DFT results

the gas-phase dissociative ionization e⁻ + Mg(SiH3)Cl → Mg(SiH3)⁺ + Cl + 2 e⁻
functional: B2GP-PLYP-D3(BJ)//ωB97X-D3(BJ)
remark: not checked against measurements
thermodynamic threshold energy at 0 K: 11.21 eV

perovskite-phase SrTiO3 with 1 calcium substituted for titanium and 1 oxygen vacancy for every 8 formula units, lowest-energy configuration found, zero stress, space group P1
functional: r2SCAN+rVV10
remark: not checked against measurements
oxygen character of the valence-band-edge states: 0.95
normalized projection of the CBM onto Ti atoms: 0.93
normalized projection of the CBM onto O atoms: 0.05

O vacancy in a sandwich of amorphous Al2O3 between TiN(001) electrodes, 2.2 Å from the outermost electrode layer at interface 1, site with 3 Al + 1 Ti nearest neighbours, areal density 8.6×10¹³ cm⁻²
functional: PBEsol
remark: one site in one model
Bader electron transfer from the defect to the electrode: 0.17

Na_Ta substitutional defect in amorphous Ta50Si20N30, mean value over the sites sampled
functional: PBEsol on r2SCAN geometries
remark: not checked against measurements; a learned potential made the glass; some hops differ from the host atom's; sites were chosen for an easy hop of the host's atom
energy gained on bringing a Ta vacancy from far away to a neighbouring site: 0.52 eV

low-density amorphous InGaZnO4 (5.24 g/cm³), Ga atom (bonded to 4 O; 3.79 Å from the defect) at an O vacancy (charge +2; the missing O was bonded to 1 In and 2 Zn; nearest metals Zn at 2.2 Å, In at 2.4 Å, Zn at 3.0 Å, Ga at 3.1 Å and Ga at 3.2 Å)
functional: LAK on r2SCAN geometries
remark: such values missed their lab check; a learned potential made the glass
C_Q(⁷¹Ga): 20.7 MHz

unsupported 3-cation-layer (110) slab cleaved from ferroelectric o-ZrO2 (Pca21), polar c axis, bare surfaces
functional: r2SCAN+rVV10
remark: not checked against measurements; the film left that phase as it relaxed, and what it became depends on the search; the k-mesh can miss a band edge
ionisation energy I (mean of top and bottom faces): 6.99 eV
electron affinity E_vac − EC (avg. of both sides): 3.15 eV
calculated band-gap energy (counting any surface states): 3.84 eV

gaseous IO2, name: iodine dioxide
functional: ωB97M-V without VV10//ωB97X-D3(BJ)
permanent electric dipole moment: 3.93 D

a-In–Ga–Zn–O with cation ratio In:Ga:Zn = 1:3:2, O atom (bonded to 3 Ga and 1 Zn; to 2 Ga and 1 Zn without the defect; 3.76 Å from the defect) at interstitial H (charge -1; as a hydroxyl; nearest metals Ga at 2.4 Å, Zn at 2.6 Å, In at 3.0 Å, Ga at 3.1 Å and Zn at 3.3 Å)
functional: LAK on r2SCAN geometries
remark: such values missed their lab check; a learned potential made the glass; metals trap two of the electrons, and in HSE06 such forms are almost never as stable as charge +1; includes a lasting rearrangement of the glass
¹⁷O quadrupolar coupling constant C_Q: 2.89 MHz

gaseous SeH(OtBu), name: (tert-butoxo)hydridoselenium
functional: ωB97M-V//ωB97X-D3(BJ)
Se 4p component of the MO hosting the attached electron after geometry relaxation of the anion: 85 %
O 2p component of the MO hosting the attached electron after geometry relaxation of the anion: 9 %
RMS radius of the excess-electron orbital in the relaxed anion: 1.7 Å

the aqueous oxidation of the Ge-Ge bond of GeH3-GeH3 (a cluster model of germanium) by HO2⁻, 3 further explicit waters, etchant at 1 mol/L, one-step oxidation
functional: ωB97M-V/C-PCM//B3LYP-D4
remark: this method missed its lab check; probably too high, as this functional overestimates saddles with a long O-O bond
Gibbs energy of the transition state relative to the separated reactants (2 Ge-O bonds form, Ge-Ge breaks, O-O breaks and H transfer, 25 °C): 114.0 kJ/mol

hydroxylated bixbyite In2O3(111) slab carrying 3.4 bridge-bonded OH per nm², band of the Hf-O stretch of OH bonded to Hf and In (mixed with the In-O stretch of OH bonded to Hf and In; skeletal bend at In bonded to six O; one mode per cell) at the reacting site after the step O-H* + HfCl4 → O-HfCl3* + HCl, simulation cell of 1.8 nm²
functional: r2SCAN+rVV10
remark: not checked against measurements; the product may have lower forms
out-of-plane IR intensity per cell: 6.8 km/mol

two-atom system of uncharged Be and Sc in free space, lowest electronic state found, unrestricted calculation
functional: scalar-relativistic r2SCAN
⟨S²⟩ at 0.7 Å: 0.76
⟨S²⟩ at 0.8 Å: 0.76
⟨S²⟩ at 0.9 Å: 0.76
⟨S²⟩ at 1 Å: 0.76
⟨S²⟩ at 1.1 Å: 0.76
⟨S²⟩ at 1.2 Å: 0.77

gaseous SiF2(NH2)⁺, singlet, cation of: amidodifluorosilicon
functional: ωB97X-D3(BJ)
net Hirshfeld charge on the Si atom: 0.97 e
Hirshfeld charge on each F atom: -0.08 e
total Hirshfeld charge of the coordinated NH2 group: 0.19 e

random zinc-blende GaAs0.25P0.75 alloy
functional: r2SCAN
lattice constant a: 5.506 Å
average arsenic-gallium bond length: 2.434 Å
average gallium-phosphorus bond length: 2.368 Å

one N2 molecule on free-standing monolayer 1H-MoS2 with one S vacancy in the upper face
functional: r2SCAN+rVV10
remark: r2SCAN+rVV10 missed its lab check on the few such cases measured
adsorption energy (in its physisorption well on the upper side, negative if bound): -0.147 eV

the aqueous equilibrium [BiF3(H2O)4] + F⁻ ⇌ [BiF4(H2O)]⁻ + 3 H2O
functional: ωB97M-V/SMD//B3LYP-D4 with 12 explicit outer waters
remark: this method missed its lab check; the method's mean absolute error on like measurements is 1.8 log units
base-10 logarithm of the binding constant K at 25 °C: 1.2
standard Gibbs free energy change for the reaction at 25 °C: -7.0 kJ mol⁻¹

gas-phase dissociative electron attachment e⁻ + Hdmae → CH2NMe2⁻ + CH2OH, parent molecule: 2-dimethylaminoethanol
functional: CCSD(T)//ωB97X-D3(BJ)
remark: not checked against measurements
thermodynamic threshold energy at 0 K: 3.63 eV

GaMe3 adsorbed on fluorinated anatase TiO2(101), with 5.2 terminal F and 5.2 bridging F per nm², molecular adsorption, coverage 0.86 nm⁻²
functional: r2SCAN+rVV10
remark: the gap nearly closes, so it's sensitive to the cell and method
net Bader charge of the adsorbate: 0.23 e
change in vacuum level on adsorption: -0.37 eV

vacancy-compensated Zr-doped zinc-blende AlN (Zr on 6.25% and vacancies on 2.08% of cation sites), no applied stress, one SQS realization with cell contents Al44Zr3N48
functional: PBEsol
remark: not checked against measurements
lattice constant a: 4.416 Å

two-atom system of uncharged He and Na in free space, lowest potential curve found, separated-atom asymptote set to zero
functional: scalar-relativistic ωB97M-V
remark: not checked against measurements
two-body interaction energy at 0.05 Å separation: 4641.2 eV
two-body interaction energy at 0.07 Å separation: 2992.2 eV
two-body interaction energy at 0.1 Å separation: 1815.4 eV
two-body interaction energy at 0.125 Å separation: 1291.7 eV
two-body interaction energy at 0.15 Å separation: 956.4 eV
two-body interaction energy at 0.2 Å separation: 565.8 eV

Si(110), with one H on each top Si atom, after replacing 9.6 H per nm² by Br, reaction H(surface) + 1/2 Br2(g) → Br(surface) + 1/2 H2(g), 1.25 nm² cell
functional: RPBE//r2SCAN+rVV10
remark: r2SCAN+rVV10 missed its lab check on metals; a rebuilt layer, which a real surface needn't reach
mean energy change of the reaction on going from zero to this coverage: -0.74 eV

gaseous GaOBr, name: bromooxogallium
functional: ωB97M-V//ωB97X-D3(BJ)
Ga 4s component of the MO hosting the attached electron after geometry relaxation of the anion: 34 %
O 2p component of the MO hosting the attached electron after geometry relaxation of the anion: 28 %
Br 4p component of the MO hosting the attached electron after geometry relaxation of the anion: 17 %
Ga 4p component of the MO hosting the attached electron after geometry relaxation of the anion: 13 %
portion of the geometry-optimised anion's extra-electron orbital falling outside the shells occupied in the free atoms: 7 %
RMS radius of the excess-electron orbital in the relaxed anion: 2.1 Å

BH2 adsorbed on Mo(110) with a precoverage of 1.7 (CH3)3CN nm⁻², A = 1.75 nm²
functional: optB88-vdW//rev-vdW-DF2
remark: the same calculation in rev-vdW-DF2 missed its lab check on clean surfaces
formation energy referenced to gas-phase BH3 and H2: -2.40 eV

otherwise clean Ge(001)-(2×1) surface, reaction PH2* → PH* + H* (decomposition of an adsorbed fragment; the group's H moves to a surface Ge atom that is three or more bonds from its site, and its P atom bonds to a surface Sn atom that is bonded to its site) at the two atoms of one dimer (Ge-PH2 and Sn-H), surface supercell of 2.56 nm²
functional: transition-state theory on r2SCAN+rVV10
remark: this method missed its lab check on barriers
log10 of k in 1/s for the activated step at a temperature of 300 °C: -7.3
log10 of k in 1/s for the activated step at a temperature of 400 °C: -4.4
log10 of k in 1/s for the activated step at a temperature of 500 °C: -2.1

splitting of Si(CH3)3–OSiH3 (a cluster mimicking low-k organosilica) at the Si–O bond by HF under aqueous conditions, 3 additional explicit water molecules, 1 M etchant, associative mechanism
functional: r2SCAN-D4/SMD//B3LYP-D4
remark: this method missed its lab check
largest free energy barrier at 25 °C measured from the reactants or any preceding minimum: 102.2 kJ mol⁻¹
log10(k_Eyring/s⁻¹) per bond at 25 °C with 1 mol/L etchant: -5.1

the reaction Ru(C2H5)Cp(CO)2* → Ru(C2H5)Cp(CO)* + CO* on Ru(10-11)
functional: harmonic transition-state theory on optB88-vdW//rev-vdW-DF2
remark: the same calculation in rev-vdW-DF2 missed its lab check on barriers; a bond is so stretched that an adsorbate may be little more than its pieces; the saddle is mainly another motion than the bond's breaking
log10 of the reverse rate constant in s⁻¹ at 300 °C, per site at unit coverages: -2.5

1.85 at.% N-substituted Si (Fd-3m, impurity density 9.2×10²⁰ cm⁻³), non-SOC calculation, ordered array of charge-neutral dopants, undoped r2SCAN cell parameters, dopant point group 3m
functional: LAK on r2SCAN geometries
remark: not checked against measurements; another form is close in energy, and other methods may prefer it
calculated center of gravity of the majority-spin in-gap impurity band relative to the valence-band maximum: 0.08 eV
calculated minimum energy E_min of the impurity-derived majority-spin gap states (vs. VBM): -0.10 eV
calculated upper limit of the majority-spin band of impurity gap states above the valence-band maximum (VBM): 0.26 eV
fractional occupation of the majority-spin impurity band in the band gap: 100 %
N site-projected character of the majority-spin impurity band (IB) within the bandgap: 15 %
contribution from the neighbours of N to the impurity band in the band gap (majority spin): 38 %

oxygen vacancy with incorporated nitrogen near the interface between amorphous Al2O3 and the amorphous InGaZn4O7 beneath it, 1.9 Å from interface 1 on the amorphous Al2O3 side
functional: HISS
remark: one site in one model; shallow levels aren't counted; includes a wider rearrangement of the stack
q(EF = E_VBM), a-InGaZn4O7: 4 e
defect charge state with the Fermi level at the conduction band edge of amorphous InGaZn4O7: -1 e

the reaction H2O* + I* → HI* + OH* on Al-terminated θ-CuAl2(001)
functional: optB88-vdW//rev-vdW-DF2
remark: the same calculation in rev-vdW-DF2 missed its lab check
barrier height from the separately adsorbed reactants: 0.67 eV

rutile TiO2 with 2 Al for Ti and 1 O vacancy in 8 formula units, lowest arrangement found, (110) film at 0% biaxial strain, space group Cm, the ideal rutile cell's axes a ≤ b, single domain at 0 K and fixed strain
functional: r2SCAN+rVV10 with PBEsol's Born charges and ε∞
remark: this method missed its lab check; undoped rutile TiO2 comes out much too soft
effective out-of-plane k value over ±1 MV/cm: 31.2
out-of-plane polarization change ΔP⊥ under a field of 1 MV/cm applied in the stiffer sense: 2.50 μC/cm2
out-of-plane energy storage density at 1 MV/cm (stiffer polarity): 1.22 J/cm³

Ir(111) surface with an adatom, reaction Ir(acac)3* → Ir(acac)3(g) at the added Ir atom (originally bonded to 3 Ir), cell area 1.59 nm²
functional: RPBE//r2SCAN+rVV10
remark: not checked against measurements; a state may be metastable
energy change on desorption of the etch product: -1.78 eV

amorphous Ta2O5 with 4.7 OH per nm², reaction O-H* + Ru(C6H6)(chd) → O-Ru(chd)(C6H6·H)* (Ru(C6H6)(chd) = (benzene)(1,3-cyclohexadiene)ruthenium), 1.27 nm² cell, gas at 10 Pa
functional: transition-state theory on HSE06-D3(BJ)//r2SCAN+rVV10
remark: r2SCAN+rVV10 missed its lab check on sticking probabilities; a lower path may exist; one patch of a glass that a learned potential made; the product can fall back, so it assumes a further step that takes 1 s; the slab has a lower form; with estimated vibrations
log10(r_net / s⁻¹) per site at 150 °C, competing reactions neglected: -11.3
log10(r_net / s⁻¹) per site at 250 °C, competing reactions neglected: -10.2
log10(r_net / s⁻¹) per site at 350 °C, competing reactions neglected: -10.9
log10(r_net / s⁻¹) per site at 450 °C, competing reactions neglected: -11.4